DFT results

compound, symmetry, case, theory, remark, result
"Ca-doped layered hexagonal ZnO (16.7% of cation sites, layers held flat)", -, "zero external stress, random alloy modelled by one Zn40Ca8O48 SQS", r²SCAN, not checked against measurements, relative energy with respect to the wurtzite phase 92.1 meV per formula unit
organosilicate glass (SiCOH) with one methyl group to each Si (modelled as Si22C22O33H66), -, "reaction Si-O + H2S → Si-SH + H-O of one molecule with one Si-O bond, at one 1.65 Å bond picked for a low product, with the attacked Si bonded to 3 O and 1 C, and the leaving O to 2 Si at an angle of 128° to the bond", r2SCAN+rVV10, this method missed its lab check on reaction energies; the glass is a bond-switching model, G(products) − G(reactants) at 25 °C with each gas at 1 bar 0.65 eV; G(products) − G(reactants) at 400 °C with each gas at 1 bar 1.24 eV; G(products) − G(reactants) at 900 °C with each gas at 1 bar 1.97 eV
the gas-phase dissociation MgCp(iPr)⁻ → MgCp + iPr⁻, -, -, ωB97M-V//ωB97X-D3(BJ), not checked against measurements; the ion is at best metastable, 0 K dissociation energy 2.48 eV
clean InP(110), -, "reaction Ga(C2H5)3(g) → Ga(C2H5)2* + C2H5* (dissociative adsorption; Ga(C2H5)2 goes to the P atom and C2H5 to the In atom) at two bonded surface atoms (bare In and bare P), 1.47 nm² cell", transition-state theory on HSE06-D3(BJ)//r2SCAN+rVV10, r2SCAN+rVV10 missed its lab check on barriers; a higher saddle may lie on the way, common logarithm of the rate coefficient in s⁻¹ for reaction from the adsorbed state at T = 400 °C 8.9; common logarithm of the rate coefficient in s⁻¹ for reaction from the adsorbed state at T = 550 °C 9.5; common logarithm of the rate coefficient in s⁻¹ for reaction from the adsorbed state at T = 700 °C 9.9
amorphous Ga-Zn mixed oxide with a molar Ga-to-Zn ratio of 5:1, -, "H atom (neighbours Ga at 1.56 Å (which has 3 O); nearest O at 2.43 and 2.48 Å) at an O vacancy holding one H (charge +1; as H on metal; the missing O was bonded to 3 Ga; nearest metals Ga at 1.7 Å, Ga at 2.3 Å, Ga at 2.5 Å, Ga at 2.9 Å and Ga at 3.3 Å)", LAK on r2SCAN geometries, "such values missed their lab check, which had only other elements; a learned potential made the glass", electric quadrupole coupling constant C_Q of the ²H nucleus 0.079 MHz; ηQ 0.18
"the aqueous cleavage of the Zn-O bond of Zn(OH)(H2O)2-OSn(OH)3 (a cluster model of an oxide of In, Ga, Zn or Sn, such as IGZO or ITO) by oxalic acid", -, "3 further explicit waters, etchant at 1 mol/L, a path on which the metal first binds the new group", PBE0-D3(BJ)/SMD//B3LYP-D4, "this method missed its lab check; includes the metal's uptake of water; the metal may hold too few waters; forms with a further bridge, which can be much lower, were left out", free energy of the product complex with respect to the isolated reactants at 25 °C -145.1 kJ/mol
α-cristobalite SiO2(101) with 4.9 single silanols per nm², -, "band of the O-H stretch of weakly hydrogen-bonded OH bonded to Si and Zr (one mode per cell) at the reacting site after the step Zr-O-H* + HfCl4 → Zr-O-HfCl3* + HCl (earlier: ZrCl4 binds at O-H and loses Cl as HCl, then H2O replaces the grafted group's Cl with OH, releasing HCl (three times)), 1.6 nm² cell", r2SCAN+rVV10, such values missed their lab check in r2SCAN+rVV10; the product may have lower forms, harmonic frequency 3562 1/cm; harmonic frequency ω of the deuterated analog (D for H) 2594 1/cm
La/N co-doped BaZrO3 perovskite (1 La replacing Ba and 1 N replacing O per 8 f.u.), -, "most stable configuration found, fully relaxed, P1 symmetry, pseudocubic a ≤ b ≤ c", LDA, "the same calculation in r2SCAN+rVV10 missed its lab check; functionals disagree on whether it's polar; the cell is polar, so this may be a frozen ferroelectric's response", soft phonon frequency for polarization along a 25 1/cm; soft-mode frequency ωs in the b direction 25 1/cm; soft-mode frequency along the c axis 207 1/cm; fractional soft-mode contribution to ε_ion along a 0.38; ratio of the soft-mode dielectric strength to the ionic permittivity along b 0.42; fractional soft-mode contribution to ε_ion along c 0.19
"Fe_4/β-Si3N4(10-10), NH2 density 4.5 nm⁻², NH density 4.5 nm⁻²", -, before reaction with the surface, r2SCAN+rVV10, "this method missed its lab check; an atom lies within the surface; rests on an intact structure that is metastable against reacting with the surface; the flat form may be barely stable, or a saddle; the flat form isn't level", E(heaped or upright) − E(flat-lying) -0.63 eV
reaction SiCl3F* → SiCl3* + F* on Si-terminated ZrSi2(021) (axes c < a < b), -, -, harmonic transition-state theory on optB88-vdW//rev-vdW-DF2, "the same calculation in rev-vdW-DF2 missed its lab check on barriers; a lower path, on which other bonds change too, may exist; DFT didn't follow the whole path", "200 °C forward rate constant, log10(k/s⁻¹) 5.2; 300 °C forward rate constant, log10(k/s⁻¹) 6.4; 400 °C forward rate constant, log10(k/s⁻¹) 7.3; log₁₀(k_−1/s⁻¹), reverse step, per site with θ = 1 for each reacting adsorbate, T = 300 °C -1.8; log10 γ at 300 °C, γ = reaction probability per gas-surface collision -6.0"
bare Ru(0001), -, "band of the antisymmetric deformation of CH3 bonded to Ru and Si (mixed with the antisymmetric deformation of CH3 bonded to Si; the higher in wavenumber of 2 such; 2 modes per cell) at the reacting site after the step SiHMe3 → SiMe3* + H*, 1.0 nm² cell", r2SCAN+rVV10, not checked against measurements; the product may have lower forms, surface-normal component of the infrared intensity per cell 0.3 km/mol
GeO2/Ge(001), -, Ge atom (bonded to 1 H at 1.53 Å and 3 Ge at 2.40 to 2.46 Å; 0.9 Å into the Ge from the interface) in a stack, r2SCAN ΔSCF on HSE06 geometries, atoms' shifts narrowly missed their lab check; one small model of the interface, core-level shift (CLS) of Ge 2p from its mean binding energy at interior sites of the germanium layer -0.12 eV
RuAl, Pm-3m, In on Ru's site, PBEsol on r2SCAN geometries, not checked against measurements, solution energy of In relative to bulk In and bulk Ru 1.07 eV
adsorbate-free Pt(111) surface, -, "ordered monolayer of the alcohol C4H10O (R-OH → RO* + ½ H2, R = butyl), molecular coverage 3.75 nm⁻², 1 per periodic cell", r2SCAN+rVV10 on rev-vdW-DF2 geometries, this kind of calculation missed its lab check; such changes were mostly too negative, ΔΦ -0.95 eV
SiHCl2 adsorbed on Si-terminated tetragonal MoSi2(112) precovered with 2.4 (CH3)3CN per nm², -, 1.65 nm² cell, rev-vdW-DF2, "the layer rearranges into a higher form than its reference, and a lower one may exist", Bader charge on the adsorbate (net) -0.34 e; work function shift upon adsorption 0.42 eV; highest-frequency harmonic mode of the adsorbate 2169 1/cm
(100)-oriented LiF surface, -, "reaction Li(OiPr)* → Li vacancy + Li(OiPr)(g) at a top Li atom (originally bonded to 5 F), 1.18 nm² supercell", r2SCAN+rVV10, not checked against measurements, energy to desorb the etch product 3.88 eV
cubic AlRh, "Pm-3m, #221", "K at the Al position, chemical potentials bounded by the elemental phases or spontaneous vacancy formation, competing compounds not considered", RPBE on r2SCAN geometries, not checked against measurements, dissolution energy of K from bulk K (Rh-rich) 3.69 eV; dissolution energy of K from bulk K (Al-rich) 5.27 eV
bare GaAs(110) surface, -, "Si atom (in SiH3; bonded to 3 H, and to As of the surface) of the adsorbed product of the step SiH3(NiPr2) → SiH3* + NiPr2*, coverage = 0.74/nm2", HSE06 ΔSCF on r2SCAN+rVV10 geometries, not checked against measurements; the product may have lower forms, Si 2p3/2 core-electron binding energy shift (ΔCEBE) relative to Si attached to 3 H and N in an isolated SiH3(NiPr2) molecule -0.98 eV
bare molybdenum (110) substrate, -, "band of the antisymmetric deformation of CH3 bonded to three Mo (the higher in wavenumber of 2 such; one mode per cell) at the reacting site after the step InMe3 → InMe2* + Me*, 1.1 nm² surface cell", PBEsol, not checked against measurements; the product may have lower forms, surface-normal component of the infrared intensity per cell 0.2 km/mol
AlAs (space group F-43m) doped with 6.8×10²⁰ cm⁻³ O occupying 3.12% of the As sublattice, -, "regular array of uncharged dopant atoms, r2SCAN-optimized cell of the undoped host, site point group 3m, spin-orbit effects omitted", HSE06 on r2SCAN geometries, not checked against measurements, "change in VBM energy due to doping, with the host atom cores as reference -0.030 eV; valence-band-edge spectral weight after doping 89 %; percentage contribution of oxygen to the valence band maximum (VBM) 0.5 %; VBM spin splitting (minority − majority) 0.013 eV; change in CBM energy due to doping, with the host atom cores as reference 0.058 eV; CBM spectral weight 89 %"
MoC, P-6m2, "Zr migration by the vacancy mechanism, on Mo's site, paired with a vacancy of Mo", optB86b-vdW on r2SCAN geometries, not checked against measurements; activation energies built on it missed their lab check, "Em in the (001) plane 3.08 eV; upper limit on the migration energy for diffusion in all three dimensions 3.08 eV; highest saddle-point energy for solute jumps, relative to the most stable solute–vacancy pair 1.57 eV"
the gas-phase abstraction Al(N(CH3)2)3 + H → Al(CH3NCH2)(N(CH3)2)2 + H2, -, -, PW6B95-D3(BJ)//ωB97X-D3(BJ), the same calculation in ωB97M-V missed its lab check on activation energies, 298 K activation enthalpy for the doublet channel measured from the separated-reactant asymptote -0.2 kJ/mol
gas-phase abstraction ScCp2Cl + GeH3 → ScCp2 + GeH3Cl, -, -, ωB97X-D3(BJ), -, "Hirshfeld partial charge on the Sc atom of the first product 0.34 e; length of the newly formed Ge–Cl bond in the second product 2.15 Å; Ge-Cl Mayer BO (bond formed, product 2) 1.01; Hirshfeld partial charge q(Ge) in the second product 0.33 e"
gas-phase dissociative electron attachment e⁻ + Ti(CH2tBu)Cl3 → Ti(CH2tBu)Cl2⁻ (rearranged) + Cl, -, -, PBE0-D3(BJ)//ωB97X-D3(BJ), not checked against measurements, thermodynamic energy threshold E_thr at 0 K 2.62 eV
wet chemical oxidation of the Si-Si bond of Si(SiH3)(OH)2-SiH3 (Si cluster model) with aqueous H2O2, -, "4 additional explicit water molecules, 1 M etchant, stepwise oxidation", ωB97M-V/C-PCM//B3LYP-D4, this method missed its lab check, activation free energy at 25 °C (largest rise from the reactants or any earlier minimum) 94.7 kJ/mol; log10 of the Eyring rate constant per bond (s⁻¹) at 25 °C and 1 M etchant -3.8
amorphous Ga-Zn mixed oxide with a molar Ga-to-Zn ratio of 1:5, -, "Ga atom (bonded to 4 O; 3.61 Å from the defect) at an O vacancy (charge 0; the missing O was bonded to 4 Zn; nearest metals Zn at 1.5 Å, Zn at 1.7 Å, Zn at 2.4 Å, Zn at 2.9 Å and Zn at 3.0 Å)", LAK on r2SCAN geometries, such values missed their lab check; a learned potential made the glass; includes a lasting rearrangement of the glass, ⁷¹Ga QCC (C_Q) 12.7 MHz
Si0.5Ge0.5(100)(2×1) with two H per dimer (one on each atom), -, "etch step (*Ge)2(*SiH)Ge• + C2F6(g) → (*Ge)2(*SiH)GeF + CF3(CF2)(g) (the dangling bond taking F from C2F6), cell area 1.22 nm²", HSE06-D3(BJ)//r2SCAN+rVV10 with a ωB97M-V cluster correction, r2SCAN+rVV10 missed its lab check on barriers; one random arrangement of the alloy; semilocal DFT tends to lower or remove radicals' barriers, "activation energy Ea with respect to the adsorbed reactant state 1.74 eV; transition-state energy minus the sum of the isolated reactant energies 1.54 eV; reverse barrier from the adsorbed products 1.19 eV; overall barrier height (greatest energy of any state above any preceding one, desorption steps included) 1.74 eV"
clean InSb(110), -, "reaction Ga(C2H5)3(g) → Ga(C2H5)2* + C2H5* (dissociative adsorption; Ga(C2H5)2 goes to the Sb atom and C2H5 to the In atom) at two bonded surface atoms (bare In and bare Sb), 1.80 nm² cell", ωB97M-V//r2SCAN+rVV10, not checked against measurements, "E_ads before reaction (negative = bound) -0.97 eV; reaction energy with the separated reactants as the zero of energy, to the product -1.13 eV"
4H-CSi, -, "Fe at the C position, 4H polytype, C_k site, charge +1, 1 unpaired e⁻, off-site Fe (in effect an interstitial adjacent to a vacancy)", r²SCAN, -, "2nd shortest Fe–C distance, counting neighbors of Fe and of its unrelaxed position 2.23 Å; k_stretch(Fe–C) for the 2nd nearest C neighbouring Fe or its starting site 3.1 eV/Å²; iron–carbon separation (3rd closest C atom neighbouring Fe or its initial position) 2.34 Å; Fe–C stretching force constant for the 3rd nearest C among the neighbors of Fe and of its initial site 1.5 eV/Å²; Fe–Si distance (4th nearest Si among the neighbors of Fe and of its original site) 2.81 Å; Fe–Si bond-stretching force constant (4th closest Si atom among the neighbours of Fe and of its original site) -2.0 eV/Å²"
monoclinic B4C, "Cm, #8", Ag at an interstitial site, r²SCAN, the spin is unsure; a lower state may be missing, number of unpaired electrons (q = +1) 0.0; number of unpaired electrons (q = -1) 0.0
monoclinic HfO2, -, "C at the O position neighboring Nb at the Hf position, charge 0, spin 1/2, on the O site with 4 Hf at a mean 2.20 Å, about C1 symmetry, nucleus: O with 3 Hf at 2.12 to 2.26 Å and 1 Nb at 2.30 Å, 2.61 Å from the atom with the most spin", DD-PBE0 on HSE06 geometries, this charge is never the stable one, ¹⁷O isotropic hyperfine coupling constant -15.8 MHz; uniaxial hyperfine constant b of the oxygen-17 nucleus (A∥ = a + 2b) -4.80 MHz; ¹⁷O NQCC -1.50 MHz; N↑ − N↓ in the atom's Voronoi cell 0.030 electrons
adsorbate-free Re(0001) surface, -, "ordered monolayer of the phosphonic acid C10H6F17O3P (R-PO(OH)2 → RPO3H* + ½ H2, R = 1H,1H,2H,2H-perfluorodecyl), molecular coverage 2.54 nm⁻², 1 per periodic cell", r2SCAN+rVV10 on rev-vdW-DF2 geometries, this kind of calculation missed its lab check; such changes were mostly too negative, ΔΦ -0.53 eV